| compound | symmetry | system | method | remark | result |
|---|---|---|---|---|---|
| La2CoSiGe | Cm | - | PET-OMat-S (machine-learned potential) | - | E_form -0.7 eV atom⁻¹ |
| monoclinic Pb5 S1 Se2 Te2 | Cm | Sn_Pb defect (next to 2 S, 1 Se and 3 Te), sublattice concentration 1/15 | DFT-PBEsol | doubtful: the k-mesh, or the interpolation on it, may be too coarse | computed largest energy gap near the Fermi level 0.583 eV; computed HOMO-LUMO gap 0.583 eV |